Relaxed structures from a DFT study of the reaction Ir(C2H4)* → Ir* + C2H4* on Ir(111) precovered with 5.8 N per nm²

They can include metastable forms and reference structures, such as a clean host or a free molecule. Learned potentials proposed many of the starting structures, and made any amorphous part.

A slab (Ir96N6), relaxed in rev-vdW-DF2 with the first 64 atoms held:
102
Lattice="10.9144 0 0 -5.4572 9.4522 0 0 0 30" pbc="T T F"
Ir 1.364 0.788 6
Ir 4.093 0.788 6
Ir 6.822 0.788 6
Ir 9.55 0.788 6
Ir 0 3.151 6
Ir 2.729 3.151 6
Ir 5.457 3.151 6
Ir 8.186 3.151 6
Ir -1.364 5.514 6
Ir 1.364 5.514 6
Ir 4.093 5.514 6
Ir 6.822 5.514 6
Ir -2.729 7.877 6
Ir 0 7.877 6
Ir 2.729 7.877 6
Ir 5.457 7.877 6
Ir 0 0 8.228
Ir 2.729 0 8.228
Ir 5.457 0 8.228
Ir 8.186 0 8.228
Ir -1.364 2.363 8.228
Ir 1.364 2.363 8.228
Ir 4.093 2.363 8.228
Ir 6.822 2.363 8.228
Ir -2.729 4.726 8.228
Ir 0 4.726 8.228
Ir 2.729 4.726 8.228
Ir 5.457 4.726 8.228
Ir -4.093 7.089 8.228
Ir -1.364 7.089 8.228
Ir 1.364 7.089 8.228
Ir 4.093 7.089 8.228
Ir 0 1.575 10.456
Ir 2.729 1.575 10.456
Ir 5.457 1.575 10.456
Ir 8.186 1.575 10.456
Ir -1.364 3.938 10.456
Ir 1.364 3.938 10.456
Ir 4.093 3.938 10.456
Ir 6.822 3.938 10.456
Ir -2.729 6.301 10.456
Ir 0 6.301 10.456
Ir 2.729 6.301 10.456
Ir 5.457 6.301 10.456
Ir -4.093 8.665 10.456
Ir -1.364 8.665 10.456
Ir 1.364 8.665 10.456
Ir 4.093 8.665 10.456
Ir 1.364 0.788 12.684
Ir 4.093 0.788 12.684
Ir 6.822 0.788 12.684
Ir 9.55 0.788 12.684
Ir 0 3.151 12.684
Ir 2.729 3.151 12.684
Ir 5.457 3.151 12.684
Ir 8.186 3.151 12.684
Ir -1.364 5.514 12.684
Ir 1.364 5.514 12.684
Ir 4.093 5.514 12.684
Ir 6.822 5.514 12.684
Ir -2.729 7.877 12.684
Ir 0 7.877 12.684
Ir 2.729 7.877 12.684
Ir 5.457 7.877 12.684
Ir 1.366 2.356 14.844
Ir 5.464 4.727 14.841
Ir 1.364 7.091 14.839
Ir 0.008 0.001 14.858
Ir 2.723 0.002 14.91
Ir -1.354 2.362 14.918
Ir 4.103 2.362 14.914
Ir 6.826 2.37 14.93
Ir -2.73 4.729 14.852
Ir 0.001 4.719 14.911
Ir 2.733 4.723 14.912
Ir -1.351 7.093 14.913
Ir 4.094 7.09 14.907
Ir 6.825 7.077 14.913
Ir 0 9.446 14.852
Ir 2.724 9.444 14.924
Ir 2.76 1.593 17.141
Ir 5.462 1.58 17.141
Ir 8.204 1.566 17.065
Ir -1.341 3.932 17.142
Ir 1.381 3.944 17.142
Ir 4.099 3.932 17.145
Ir 0.019 6.267 17.141
Ir 2.745 6.29 17.137
Ir 5.442 6.299 17.142
Ir 4.092 8.634 17.141
Ir -2.678 6.347 17.164
Ir -4.06 8.594 17.169
Ir -1.424 8.664 17.164
Ir -0.03 1.581 17.259
Ir 6.841 3.885 17.256
Ir 1.408 8.692 17.258
N 5.355 0.046 18.322
N 1.459 2.404 18.321
N -2.62 4.785 18.326
N 5.389 4.776 18.33
N 1.369 6.985 18.322
N 5.467 9.329 18.32
